Computed values

Within r2SCAN+rVV10, an amorphous Si<sub>2</sub>N<sub>2</sub>O surface carrying 1.7 NH<sub>2</sub>, 3.4 OH and 3.4 NH per nm², with 3.4 HF per nm² adsorbed (in-plane supercell area: 1.18 nm2) (remark: a rebuilt layer, which a real surface needn't reach; one patch of a glass that a learned potential made; the starting surface has a lower form) is found to have a mean Bader charge before the modification (surface N bonded to 1 H of the added atoms) of -2.38 e, a mean Bader charge after the modification (surface N bonded to 1 H of the added atoms) of -2.02 e, a mean length of the intact back bonds to Si before the modification (surface N bonded to 1 H of the added atoms) of 1.746 Å and a mean length of the intact back bonds to Si after the modification (surface N bonded to 1 H of the added atoms) of 1.703 Å. The Mg<sub>Si</sub>-Sc<sub>Si</sub> complex in 4H-carborundum (4H polytype, charge 0, spin 3/2, on the hexagonal site of Si and the quasi-cubic site of Si, about Cs symmetry, nucleus: Si with 4 C at 1.85 to 1.89 Å, 3.49 Å from the atom with the most spin, mean of 2 alike) was studied in PBEsol on HSE06 geometries (remark: the ground state is unsure; the isotropic part lacks core polarization), where its isotropic ²⁹Si hyperfine coupling a equals 5.45 MHz and its axial ²⁹Si hyperfine coupling b (A∥ = a + 2b) equals -0.44 MHz. The Be<sub>In</sub>-P<sub>In</sub> complex in zinc-blende indium monophosphide [F-43m, cubic] (charge 0, Cs symmetry, local vibrational mode: the 4th highest of 13 found about its light atoms) was studied in r2SCAN (remark: further local modes may be missing), where its share of the mode's kinetic energy (on the defect's P) equals 0.53, its share of the mode's kinetic energy (on a P 2.28 Å from the defect's P, the higher in share of 2 such) equals 0.18, its share of the mode's kinetic energy (on a P 2.28 Å from the defect's P, the lower in share of 2 such) equals 0.18, its share of the mode's kinetic energy (on a P 2.31 Å from the defect's P) equals 0.05 and its angle of the motion from a ⟨110⟩ direction (for the defect's P) equals 1 degrees. A Ga atom (with a share of the trapped electrons; neighbours O at 1.92, 1.92 and 1.93 Å; nearest metal Zn at 2.54 Å; 1.42 Å from the defect) at an O vacancy with one H 2.5 Å away (charge -1; as H on metal; the missing O was bonded to 2 Ga and 1 Zn; the metals nearest to the vacant site are Ga at 1.4 Å, Zn at 1.6 Å, Ga at 2.9 Å, Ga at 3.4 Å and Zn at 3.4 Å) in non-crystalline In–Ga–Zn oxide with [In]:[Ga]:[Zn] = 2:3:1 was studied in LAK on r2SCAN geometries (remark: such values missed their lab check; a learned potential made the glass; metals trap two of the electrons, and in HSE06 such forms are almost never as stable as charge +1), where its quadrupole coupling C_Q of ⁷¹Ga equals -29.8 MHz and its field-gradient asymmetry η equals 0.59. wurtzite GaN with Mg on 8.33% of the cation sites and Hf on 8.33% of the cation sites ((0001) film at 0% biaxial strain, one quasi-random Ga40Mg4Hf4N48 cell, lowest unconstrained path found for polarization reversal in 48 formula units) was studied in HSE06 on r2SCAN+rVV10 geometries (remark: not checked against measurements), where its switching barrier equals 95.3 meV per formula unit. Within rev-vdW-DF2, an ordered monolayer of the amine C6H7N (R-NH2 → RNH2*, R = phenyl) on unmodified ruthenium (0001) (packing density 4.54 molecules/nm², 2 per supercell) (remark: this kind of calculation missed its lab check; such changes were mostly too negative; not every molecule is bonded to the surface) is found to have a change in work function on coating of -1.82 eV. Within r2SCAN, the (1 0 1) facet of gallium sesquioxide [C2/m, monoclinic] (β-gallia-type structure, axes b < c < a, β = 104°, 16.4 Å slab, relaxed in the 1×1 cell, a corrugated cut whose sides interlock by 1.27 Å, with Ga outermost on both sides, for the outermost O atom) (remark: may depend on the slab's thickness; the clean faces are a reconstruction, which may need heat to form) is found to have an outward displacement from the bulk site of 0.42 Å, a lateral displacement from the bulk site of 1.82 Å, a Bader charge of -1.23 e and a shortest O-Ga distance of 1.763 Å. An O atom (bonded to 1 Ga and 2 Zn; 3.68 Å from the defect) at an O vacancy (charge 0; the missing O was bonded to 1 Ga and 2 Zn; nearest metals Ga at 1.5 Å, Zn at 1.5 Å, Zn at 2.1 Å, Ga at 3.2 Å and Zn at 3.4 Å) in amorphous ternary oxide containing gallium and zinc in a mole ratio of 1 to 2 was studied in LAK on r2SCAN geometries (remark: such values missed their lab check; a learned potential made the glass; the sign means little, as η is near 1), where its quadrupole coupling C_Q of ¹⁷O equals -3.99 MHz. an orthorhombic (Pca2_1) Hf<sub>0.5</sub>Zr<sub>0.5</sub>O<sub>2</sub>(001) ferroelectric capacitor with Ti-terminated TiN(111) electrodes at zero bias (8 cation planes thick, ordered alloy, rock-salt TiN strained to fit the film, abrupt single-domain model, polarization counted from cubic fluorite, with Ta in place of all the outermost cations and 1/2 O added for each outermost cation at its top interface, polarized toward the top interface, planes counted from the interface that the polarization points away from) was studied in r2SCAN+rVV10 (remark: not checked against measurements), where its out-of-plane polar cation-anion offset in cation plane 8 equals 0.36 Å. Within r2SCAN on HSE06 geometries, N<sub>i</sub> in indium gallium zinc oxide [P2/m, monoclinic] (Ga and Zn ordered in rows, charge 0, spin 1/2, about Cs symmetry, nucleus: O with 1 N at 1.34 Å and 2 In at 2.15 Å, 1.34 Å from the atom with the most spin) is found to have a net spin on the atom (in its Voronoi cell) of 0.186 electrons. a Si vacancy near the interface of Al2O3 on Si(001) (8.6 Å into the Si from interface 2, the lower (001) face of Si against Al2O3, at a site bonded to 4 Si, Fermi level at the VBM of Si, against Si) was studied in HISS (remark: one site in one model; a nearby site is lower; a lower state of another sort isn't counted; not checked against measurements), where its formation energy (charge +2) equals 4.42 eV. zb-AlN:Ga,Gd with Ga on 16.7% and Gd on 16.7% of cation sites (relaxed lattice parameters and positions (zero stress), one Al<sub>32</sub>Ga<sub>8</sub>Gd<sub>8</sub>N<sub>48</sub> SQS, no configurational averaging) was studied in r2SCAN+rVV10, where its effective coordination number of N equals 3.6 and its mean bond length of N equals 1.933 Å. Within PBEsol on rescaled r2SCAN geometries, Br<sub>i</sub> in aluminium [Fm-3m, cubic] (lowest-energy site, Br coordinated by 4 Al, Br from HBr with H<sub>2</sub> released) (remark: not checked against measurements; the small cell strains the interstitial, raising its energy) is found to have a solution energy (without zero-point energy) of 4.44 eV and a solution energy (with zero-point energy from r2SCAN) of 4.45 eV. A surface Hf atom (bonded to 4 O, and to O of the adsorbate; 0.8 Å below the adsorbate-free surface's top heavy atom) beside intact adsorbed HCOOH on pristine (001) facet of m-HfO<sub>2</sub> (surface concentration Γ = 0.95 nm⁻²) was studied in r2SCAN+rVV10 (remark: the surface is metastable, as it has a lower form; at best metastable, as a reacted form is lower; a bond of the surface opens), where its shortest bond length Hf-O equals 1.92 Å, its longest bond length Hf-O equals 2.22 Å and its bond length Hf-O (to the adsorbate) equals 1.99 Å. Within LDA, tetragonal (P42/nmc) Hf0.5Zr0.5O2 with Tm on 12.5% of the cation sites and compensating vacancies on 3.12% of the O sites (stress-free, one quasi-random Hf14Zr14Tm4O62 cell) (remark: the same calculation in r2SCAN+rVV10 missed its lab check) is found to have a mean static permittivity (at fixed strain) of 30.7, a lowest principal static permittivity (at fixed strain) of 23.8, a middle principal static permittivity (at fixed strain) of 33.3 and a highest principal static permittivity (at fixed strain) of 34.9. Within r2SCAN+rVV10, the reaction Si-N + H2S → Si-SH + H-N of one molecule with one Si-N bond in SiOCN (amorphous, 11 at% H, model formula Si<sub>40</sub>O<sub>40</sub>N<sub>18</sub>C<sub>10</sub>H<sub>14</sub>) (one representative reaction site, 1.74 Å bond, target Si linked to 3 O and 1 N, leaving-group N linked to 1 H and 2 Si at 107° and 139° to that bond) (remark: the glass is a bond-switching model) is found to have a zero-point correction to the energy of the molecule beside the bond before it reacts (relative to the free gas and the empty glass) of 0.06 eV.